Simulation summary

RPBE on rev-vdW-DF2 geometries predicts that W/1H-TaS2 monolayer with one upper-face S monovacancy (one W atom, no substrate) (remark: the same calculation in r2SCAN+rVV10 missed its lab check) has a −ΔE_ads at the most stable site, relative to the free atom of 5.05 eV, a transition-state energy for penetration relative to the free atom of -2.94 eV, an energy relative to an adatom on the pristine sheet at its deepest site of 0.00 eV and a saddle-point energy for permeation through the sheet, relative to an adatom on the pristine sheet of 2.11 eV.

HSE06+rVV10 on r2SCAN+rVV10 geometries predicts that one Sn atom on free-standing monolayer 1T-HfSe2 with one Se vacancy in the upper face (remark: the same calculation in r2SCAN+rVV10 missed its lab check) has a −ΔE_ads at the most stable site, relative to the free atom of 3.08 eV, a transition-state energy for penetration relative to the free atom of 0.06 eV, an energy relative to an adatom on the pristine sheet at its deepest site of -1.13 eV and a saddle-point energy for permeation through the sheet, relative to an adatom on the pristine sheet of 2.02 eV.

RPBE on r2SCAN+rVV10 geometries predicts that one Ni atom on free-standing 1L 1H-MoS2 with a 21.8°-misoriented 5-7 tilt boundary with Mo-Mo bonds (remark: the same calculation in r2SCAN+rVV10 missed its lab check) has a −ΔE_ads at the most stable site, relative to the free atom of 3.93 eV, a transition-state energy for penetration relative to the free atom of -2.82 eV, an energy relative to an adatom on the pristine sheet at its deepest site of -1.29 eV and a saddle-point energy for permeation through the sheet, relative to an adatom on the pristine sheet of -0.17 eV.

r2SCAN predicts that the Ti-Ti pair (Ti on Ru's site) in Ru in P63/mmc (96-site supercell, 4.19 Å apart, on lattice sites 4.27 Å apart, sharing 3 host neighbours) (remark: this method missed its lab check on indium's pairs in Cu and Ag) has a binding energy E_b (positive values indicate an attractive interaction) of -0.174 eV.

RPBE on r2SCAN+rVV10 geometries predicts that one Ag atom on a free-standing 1H-MoS2 sheet with a MoS3 vacancy complex cut from the top side, three S neighbours of the missing Mo being absent (remark: the same calculation in r2SCAN+rVV10 missed its lab check) has a −ΔE_ads at the most stable site, relative to the free atom of 1.48 eV, a transition-state energy for penetration relative to the free atom of -1.04 eV, an energy relative to an adatom on the pristine sheet at its deepest site of -1.32 eV and a saddle-point energy for permeation through the sheet, relative to an adatom on the pristine sheet of -0.88 eV.

HSE06+rVV10 on r2SCAN+rVV10 geometries gives one Au adatom on free-standing graphene with a ring vacancy, i.e. six atoms of one hexagon missing (remark: the same calculation in r2SCAN+rVV10 missed its lab check) a −ΔE_ads at the most stable site, relative to the free atom of 5.64 eV and an energy relative to an adatom on the pristine sheet at its deepest site of -5.33 eV.

r2SCAN+rVV10 gives one Ta atom on a free-standing 1H-WSe2 monolayer with a top-bottom Se vacancy pair at the closest possible separation (remark: this method missed its lab check) a −ΔE_ads at the most stable site, relative to the free atom of 6.03 eV, a transition-state energy for penetration relative to the free atom of -3.87 eV, an E_f at the lowest-energy site (μ_Ta = bulk Ta) of 2.27 eV, an energy relative to bulk Ta at the transition state for passing through of 4.43 eV, an energy relative to an adatom on the pristine sheet at its deepest site of -4.04 eV and a saddle-point energy for permeation through the sheet, relative to an adatom on the pristine sheet of -1.89 eV.

rev-vdW-DF2 predicts that one bismuth atom on an unsupported, defect-free monolayer of 1H-TaS2 (remark: the same calculation in r2SCAN+rVV10 missed its lab check) has a −ΔE_ads at the most stable site, relative to the free atom of 2.37 eV, a transition-state energy for penetration relative to the free atom of 3.33 eV, an E_f at the lowest-energy site (μ_Bi = bulk Bi) of 0.41 eV and an energy relative to bulk Bi at the transition state for passing through of 6.11 eV.

RPBE on rescaled r2SCAN geometries predicts that the F-F pair (F on Cu's site) in Cu in Fm-3m (108-site supercell, 5.12 Å apart, on lattice sites 4.37 Å apart, sharing no host neighbours) (remark: the same calculation in r2SCAN missed its lab check on indium's pairs in Cu and Ag) has a binding energy E_b (positive values indicate an attractive interaction) of 0.010 eV.

rev-vdW-DF2 on r2SCAN+rVV10 geometries gives Pd/1H-MoTe2 monolayer with one upper-face Te monovacancy (one Pd atom, no substrate) (remark: the same calculation in r2SCAN+rVV10 missed its lab check) a −ΔE_ads at the most stable site, relative to the free atom of 4.43 eV, a transition-state energy for penetration relative to the free atom of -1.18 eV, an energy relative to an adatom on the pristine sheet at its deepest site of -1.90 eV and a saddle-point energy for permeation through the sheet, relative to an adatom on the pristine sheet of 1.35 eV.

HSE06+rVV10 on r2SCAN+rVV10 geometries gives one W atom on free-standing monolayer h-BN with a single B vacancy (remark: the same calculation in r2SCAN+rVV10 missed its lab check) a −ΔE_ads at the most stable site, relative to the free atom of 10.74 eV, a transition-state energy for penetration relative to the free atom of -9.26 eV, an energy relative to an adatom on the pristine sheet at its deepest site of -10.42 eV and a saddle-point energy for permeation through the sheet, relative to an adatom on the pristine sheet of -8.94 eV.

rev-vdW-DF2 predicts that one hafnium atom on an unsupported, defect-free monolayer of 1H-NbS2 (remark: the same calculation in r2SCAN+rVV10 missed its lab check) has a −ΔE_ads at the most stable site, relative to the free atom of 7.72 eV, a transition-state energy for penetration relative to the free atom of -4.68 eV, an E_f at the lowest-energy site (μ_Hf = bulk Hf) of -1.24 eV and an energy relative to bulk Hf at the transition state for passing through of 1.80 eV.

r2SCAN+rVV10 predicts that one Cs atom on free-standing pristine graphene (remark: this method missed its lab check) has a −ΔE_ads at the most stable site, relative to the free atom of 1.75 eV, a transition-state energy for penetration relative to the free atom of 17.55 eV, an E_f at the lowest-energy site (μ_Cs = bulk Cs) of -0.97 eV and an energy relative to bulk Cs at the transition state for passing through of 18.33 eV.

r2SCAN+rVV10 predicts that one Mg atom on free-standing pristine monolayer 1T-HfS2 (remark: this method missed its lab check; may not be converged) has a −ΔE_ads at the most stable site, relative to the free atom of 1.48 eV, a transition-state energy for penetration relative to the free atom of 2.59 eV, an E_f at the lowest-energy site (μ_Mg = bulk Mg) of 0.33 eV and an energy relative to bulk Mg at the transition state for passing through of 4.41 eV.

rev-vdW-DF2 predicts that one Fe atom on substrate-free monolayer 1H-TaS2 with one vacant Ta site (remark: the same calculation in r2SCAN+rVV10 missed its lab check) has a −ΔE_ads at the most stable site, relative to the free atom of 8.80 eV, an E_f at the lowest-energy site (μ_Fe = bulk Fe) of -3.77 eV and an energy relative to an adatom on the pristine sheet at its deepest site of -4.47 eV.

r2SCAN+rVV10 gives one Pd atom on free-standing 1L 1H-MoS2 with a 21.8°-misoriented 5-7 tilt boundary with S-S bonds (remark: this method missed its lab check) a −ΔE_ads at the most stable site, relative to the free atom of 4.26 eV, a transition-state energy for penetration relative to the free atom of -3.03 eV, an E_f at the lowest-energy site (μ_Pd = bulk Pd) of 0.17 eV, an energy relative to bulk Pd at the transition state for passing through of 1.41 eV, an energy relative to an adatom on the pristine sheet at its deepest site of -1.61 eV and a saddle-point energy for permeation through the sheet, relative to an adatom on the pristine sheet of -0.38 eV.

rev-vdW-DF2 on r2SCAN+rVV10 geometries gives one Ti atom on a free-standing graphene membrane with an O-substituted one-ring nanopore (6 C atoms missing, 6 rim atoms replaced by O) (remark: the same calculation in r2SCAN+rVV10 missed its lab check; a lower state that displaces an atom of the sheet isn't counted) a −ΔE_ads at the most stable site, relative to the free atom of 1.73 eV and an energy relative to an adatom on the pristine sheet at its deepest site of 0.03 eV.

r2SCAN+rVV10 gives Zn adatom on free-standing 1H-MoS2 monolayer with a MoS_6 vacancy, one Mo removed with all six nearest S (remark: this method missed its lab check; the empty opening is metastable) a −ΔE_ads at the most stable site, relative to the free atom of 3.96 eV, an E_f at the lowest-energy site (μ_Zn = bulk Zn) of -2.27 eV and an energy relative to an adatom on the pristine sheet at its deepest site of -3.76 eV.

r2SCAN+rVV10 gives one niobium atom on an unsupported, defect-free monolayer of 1H-WSe2 (remark: this method missed its lab check; a lower state that displaces an atom of the sheet isn't counted) a −ΔE_ads at the most stable site, relative to the free atom of 2.14 eV and an E_f at the lowest-energy site (μ_Nb = bulk Nb) of 4.62 eV.

rev-vdW-DF2 on r2SCAN+rVV10 geometries predicts that one Mn atom on free-standing graphene with a four-atom hole (one C and its three neighbours) whose 6 rim atoms each carry one H (remark: the same calculation in r2SCAN+rVV10 missed its lab check) has a −ΔE_ads at the most stable site, relative to the free atom of 1.05 eV, a transition-state energy for penetration relative to the free atom of -0.57 eV, an energy relative to an adatom on the pristine sheet at its deepest site of -0.85 eV and a saddle-point energy for permeation through the sheet, relative to an adatom on the pristine sheet of -0.37 eV.

r2SCAN+rVV10 on rev-vdW-DF2 geometries gives one antimony atom on an unsupported, defect-free monolayer of 1H-TaS2 (remark: this method missed its lab check; noisy, as this method makes the sheet falsely magnetic) a −ΔE_ads at the most stable site, relative to the free atom of 1.81 eV and a transition-state energy for penetration relative to the free atom of 3.31 eV.

r2SCAN+rVV10 gives one Sr atom on free-standing pristine graphene (remark: this method missed its lab check; may not be converged) a −ΔE_ads at the most stable site, relative to the free atom of 1.25 eV, a transition-state energy for penetration relative to the free atom of 12.00 eV, an E_f at the lowest-energy site (μ_Sr = bulk Sr) of 0.72 eV and an energy relative to bulk Sr at the transition state for passing through of 13.98 eV.

RPBE on r2SCAN+rVV10 geometries predicts that one gallium atom on an unsupported, defect-free monolayer of 1H-MoS2 (remark: the same calculation in r2SCAN+rVV10 missed its lab check) has a −ΔE_ads at the most stable site, relative to the free atom of 0.76 eV and a transition-state energy for penetration relative to the free atom of 4.65 eV.

RPBE on r2SCAN+rVV10 geometries predicts that Ti single atom + 2 V_S2 (adjacent columns) in free-standing 1H-WS2 monolayer (remark: the same calculation in r2SCAN+rVV10 missed its lab check) has a −ΔE_ads at the most stable site, relative to the free atom of 4.70 eV, a transition-state energy for penetration relative to the free atom of -1.65 eV, an energy relative to an adatom on the pristine sheet at its deepest site of -3.16 eV and a saddle-point energy for permeation through the sheet, relative to an adatom on the pristine sheet of -0.11 eV.

RPBE on r2SCAN+rVV10 geometries predicts that one Nb atom on free-standing graphene with a divacancy (remark: the same calculation in r2SCAN+rVV10 missed its lab check) has a −ΔE_ads at the most stable site, relative to the free atom of 7.00 eV, a transition-state energy for penetration relative to the free atom of -4.72 eV, an energy relative to an adatom on the pristine sheet at its deepest site of -6.27 eV and a saddle-point energy for permeation through the sheet, relative to an adatom on the pristine sheet of -3.99 eV.

RPBE on r2SCAN+rVV10 geometries gives one lithium atom on an unsupported, defect-free monolayer of 1H-WSe2 (remark: the same calculation in r2SCAN+rVV10 missed its lab check) a −ΔE_ads at the most stable site, relative to the free atom of 0.68 eV and a transition-state energy for penetration relative to the free atom of 2.22 eV.

r2SCAN+rVV10 gives single Fe atom on freestanding monolayer 1H-MoS2 with a top-and-bottom S pair both substituted by O (remark: this method missed its lab check; a site away from the opening is lower) a −ΔE_ads at the most stable site, relative to the free atom of 1.97 eV, an E_f at the lowest-energy site (μ_Fe = bulk Fe) of 2.91 eV and an energy relative to an adatom on the pristine sheet at its deepest site of 0.10 eV.

rev-vdW-DF2 on r2SCAN+rVV10 geometries gives Sc adatom on free-standing 1H-MoSe2 monolayer with a MoSe_6 vacancy, one Mo removed with all six nearest Se (remark: the same calculation in r2SCAN+rVV10 missed its lab check; includes a lasting relaxation of the sheet; the empty opening is metastable) a −ΔE_ads at the most stable site, relative to the free atom of 6.76 eV and an energy relative to an adatom on the pristine sheet at its deepest site of -4.88 eV.

r2SCAN+rVV10 on rev-vdW-DF2 geometries predicts that one Li atom on free-standing monolayer 1H-TaS2 with two S vacancies, one in each face and as close as they can be (remark: this method missed its lab check; noisy, as this method makes the sheet falsely magnetic; a lower state that displaces an atom of the sheet isn't counted; a site away from the opening is lower) has a −ΔE_ads at the most stable site, relative to the free atom of 3.21 eV and an energy relative to an adatom on the pristine sheet at its deepest site of 0.31 eV.

HSE06+rVV10 on r2SCAN+rVV10 geometries gives Ag single atom + 2 V_Se2 (adjacent columns) in free-standing 1H-WSe2 monolayer (remark: the same calculation in r2SCAN+rVV10 missed its lab check) a −ΔE_ads at the most stable site, relative to the free atom of 2.71 eV, a transition-state energy for penetration relative to the free atom of -0.81 eV, an energy relative to an adatom on the pristine sheet at its deepest site of -2.10 eV and a saddle-point energy for permeation through the sheet, relative to an adatom on the pristine sheet of -0.21 eV.

RPBE on rev-vdW-DF2 geometries gives Zr/1H-NbS2 monolayer with one upper-face S monovacancy (one Zr atom, no substrate) (remark: the same calculation in r2SCAN+rVV10 missed its lab check) a −ΔE_ads at the most stable site, relative to the free atom of 6.59 eV, a transition-state energy for penetration relative to the free atom of -4.71 eV, an energy relative to an adatom on the pristine sheet at its deepest site of 0.52 eV and a saddle-point energy for permeation through the sheet, relative to an adatom on the pristine sheet of 2.40 eV.

r2SCAN+rVV10 predicts that one Cr atom on a free-standing 1H-MoSe2 sheet with a MoSe3 vacancy complex cut from the top side, three Se neighbours of the missing Mo being absent (remark: this method missed its lab check) has a −ΔE_ads at the most stable site, relative to the free atom of 4.25 eV, a transition-state energy for penetration relative to the free atom of -3.32 eV, an E_f at the lowest-energy site (μ_Cr = bulk Cr) of -0.50 eV, an energy relative to bulk Cr at the transition state for passing through of 0.43 eV, an energy relative to an adatom on the pristine sheet at its deepest site of -3.09 eV and a saddle-point energy for permeation through the sheet, relative to an adatom on the pristine sheet of -2.17 eV.